## magnesium orthostannate (Mg2SnO4) (space group Pbam)
rigid-ion Morse (force field) results
elastic Debye temperature: 581.2 K

## Al2NiCo (space group Cmmm), (001) in-plane biaxial strain of +1%
DFT-PBEsol results
volume: 11.6 Å³ per atom